We ran rev-vdW-DF2 on MoS8Ta2W in Cm, monoclinic and found that its N(E) within ~0.4 eV of EF is 0.394 states/eV per atom.